amorphous InGaZnO₄, O atom (bonded to 1 In and 2 Ga; 3.87 Å from the defect) at interstitial H (charge -1; as a hydroxyl; nearest metals Ga at 2.4 Å, Ga at 2.6 Å, Zn at 2.9 Å, In at 2.9 Å and Zn at 3.0 Å) | r2SCAN (remark: such values missed their lab check; a learned potential made the glass; it may ionize in a larger cell; metals trap two of the electrons, and in HSE06 such forms are almost never as stable as charge +1; includes a lasting rearrangement of the glass) | electric quadrupole coupling constant C_Q of the O-17 nucleus: 5.29 MHz | asymmetry parameter of the nuclear quadrupole interaction: 0.25